Computed values

- ZrCoRhZn (#216): r²SCAN mean spins by Hirshfeld partitioning (Co) 1.14 μB
- AuTl2LiTe2 (Ibam): r2SCAN+rVV10 EFG asymmetry parameter η at the Li site 0.20
- WMnCo (Imma): r2SCAN+SOC Mn orbital moment for magnetization along the b axis 0.016 μB
- Ti2IrPtCu2In2 (P-4m2): r²SCAN Ir-site V$_{zz}$ 1.09 ×10²¹ V/m², EFG asymmetry parameter η at the Ir site 0.00
- BaY2O4 (Pnma), Cl on O's site, site 4c at 0.38 0.25 0.52, in the growth that favours it most: r2SCAN with HSE06 band edges (remark: further charges may be stable) energy of defect formation with the Fermi level at the gap centre 0.54 eV
- Sr$_{2}$IrPt$_{3}$Sn$_{4}$ (#115): r²SCAN Ir quadrupolar coupling magnitude 128 MHz, highest nuclear quadrupole resonance frequency of iridium 64.1 MHz
- SmPtAl (#62): r²SCAN Pt-site V$_{zz}$ 33.5 ×10²¹ V/m², EFG asymmetry parameter η at the Pt site 0.33
- TaO$_{2}$ (100) [P4$_{2}$/mnm] deposited on GaAs (110) [F-43m]: r2SCAN+rVV10 (remark: this method failed a lab check: work of separation) ideal work of separation 0.33 J/m2
- FrKTe$_{4}$ (#123): r2SCAN+rVV10 visible transmittance T$_{vis}$ at a film thickness of 10 nm 66 %
- MgIr$_{2}$Al (#123): r²SCAN Ir-site V$_{zz}$ 2.34 ×10²¹ V/m², EFG asymmetry parameter η at the Ir site 0.00
- Pd5HgAs (P4/mmm): r²SCAN Hg-site V$_{zz}$ -0.65 ×10²¹ V/m², EFG asymmetry parameter η at the Hg site 0.00, Hg quadrupolar coupling magnitude 6.09 MHz, highest nuclear quadrupole resonance frequency of mercury 3.05 MHz
- Co14IrPt (P4/mmm), 193Ir Mössbauer spectrum: r²SCAN electric quadrupole splitting at the iridium nucleus -0.12 mm/s, Ir-site V$_{zz}$ -0.78 ×10²¹ V/m², EFG asymmetry parameter η at the Ir site 0.00
- AuIn$_{2}$ (#12): r²SCAN Au-site V$_{zz}$ -9.45 ×10²¹ V/m², EFG asymmetry parameter η at the Au site 0.68, Au quadrupolar coupling magnitude 125 MHz, highest nuclear quadrupole resonance frequency of gold 67.1 MHz
- CaIrPt (Imma): r²SCAN Ir quadrupolar coupling magnitude 351 MHz, highest nuclear quadrupole resonance frequency of iridium 176 MHz, Pt-site V$_{zz}$ -26.2 ×10²¹ V/m², EFG asymmetry parameter η at the Pt site 0.13
- Ba$_{3}$SiO (#12): r2SCAN+rVV10 DOS at the Fermi level 0.23 per eV per atom, band-structure Sommerfeld coefficient γ$_{band}$ 2.70 mJ/(mol K²)
- Na$_{2}$PdAuIn$_{4}$ (#38): r²SCAN Au-site V$_{zz}$ 20.0 ×10²¹ V/m², EFG asymmetry parameter η at the Au site 0.14
- Ca$_{3}$CoFeO$_{6}$ (#167): r2SCAN+U cell volume per atom 11 Å^3/atom
- TmAuGe (#186), gold-197 Mössbauer spectra: r²SCAN electric quadrupole splitting at the gold nucleus 1.28 mm/s, Au-site V$_{zz}$ 12.1 ×10²¹ V/m², EFG asymmetry parameter η at the Au site 0.00
- Mn2Pd3Au3 (Immm): r2SCAN+SOC Mn orbital moment for magnetization along the c axis -0.001 μB, Mn orbital moment for magnetization along the b axis 0.006 μB
- Ca$_{3}$AlN$_{3}$ (#14), holes in the valence band: r2SCAN+SOC (remark: The holes are so heavy that they may hop rather than move in bands, which the calculation assumes) maximum power factor divided by relaxation time at 300 K 13 ×10¹⁰ W/(m K² s), maximum power factor divided by relaxation time at 600 K 15 ×10¹⁰ W/(m K² s), maximum power factor divided by relaxation time at 900 K 16 ×10¹⁰ W/(m K² s)
- KMnH$_{2}$Cl$_{8}$ (#2): r2SCAN+U+rVV10 convex hull distance ΔE$_{hull}$ 97 meV atom⁻¹, density ρ 2.16 g/cc
- Ca$_{2}$Au$_{6}$Al$_{3}$ (#167): r²SCAN Au-site V$_{zz}$ 19.3 ×10²¹ V/m², EFG asymmetry parameter η at the Au site 0.62
- Sr$_{2}$CaAsN (#74): HSE06+SOC thermopower S (undoped, a direction, 600 K) -228 μV K⁻¹, thermopower S (undoped, a direction, 900 K) -210 μV K⁻¹, intrinsic S$_{bb}$(600 K) -108 μV K⁻¹, intrinsic S$_{bb}$(900 K) -106 μV K⁻¹, undoped c-axis Seebeck coefficient at 600 K -557 μV K⁻¹, undoped c-axis Seebeck coefficient at 900 K -350 μV K⁻¹
- FeSiB (#12): r2SCAN+SOC MAE density 0.098 MJ/m³, magneto-crystalline anisotropy energy E$_{MCA}$ 0.018 meV per magnetic atom
- K$_{3}$BiF$_{7}$ (#8): r²SCAN cell volume per atom 18 Å^3/atom
- Zr$_{3}$Ti$_{2}$Sb$_{3}$ (#193): r2SCAN+SOC Ti orbital moment for magnetization along the c axis -0.014 μB, orbital contribution to the Ti magnetic moment with spins oriented along the a axis -0.011 μB
- Nb2PtSn (P4/mmm): r²SCAN EFG asymmetry parameter η at the Nb site 0.26, Pt-site V$_{zz}$ -23.5 ×10²¹ V/m², EFG asymmetry parameter η at the Pt site 0.00
- double perovskite Sr$_{2}$YIrO$_{6}$ (#14): r²SCAN Ir-site V$_{zz}$ -8.68 ×10²¹ V/m², EFG asymmetry parameter η at the Ir site 0.88, Ir quadrupolar coupling magnitude 171 MHz, highest nuclear quadrupole resonance frequency of iridium 96.0 MHz
- SnAs4Se7 (P-3m1): r2SCAN+SOC (remark: The undoped crystal's own electrons and holes change the coefficient by 10 μV/K or more up to 10¹⁸ per cm³ at 300 K, up to 10¹⁹ at 600 K and up to 10²⁰ at 900 K, and the second set's often at heavier doping and lower temperature too. Those values, of which some even have their sign reversed, hang on the gap, and on giving electrons and holes the same relaxation time. r2SCAN usually makes a gap too narrow. HSE06 gives these bands a gap of 0.42 eV) intrinsic c-axis conductivity normalised by the relaxation time τ at 300 K 0.0013 ×10¹⁸ per Ω m s, intrinsic c-axis conductivity normalised by the relaxation time τ at 600 K 0.067 ×10¹⁸ per Ω m s, intrinsic c-axis conductivity normalised by the relaxation time τ at 900 K 0.34 ×10¹⁸ per Ω m s
- Y2Ir2Si (C2/c): r²SCAN Ir-site V$_{zz}$ 35.1 ×10²¹ V/m², EFG asymmetry parameter η at the Ir site 0.94, Ir quadrupolar coupling magnitude 693 MHz, highest nuclear quadrupole resonance frequency of iridium 395 MHz
- Sc$_{4}$IrAl$_{3}$ (#47): r²SCAN Ir-site V$_{zz}$ -12.9 ×10²¹ V/m², EFG asymmetry parameter η at the Ir site 0.84, Ir quadrupolar coupling magnitude 254 MHz, highest nuclear quadrupole resonance frequency of iridium 141 MHz
- Ti$_{6}$FeNi$_{5}$ (#10): r2SCAN+SOC MAE density 0.040 MJ/m³, magneto-crystalline anisotropy energy E$_{MCA}$ 0.040 meV per magnetic atom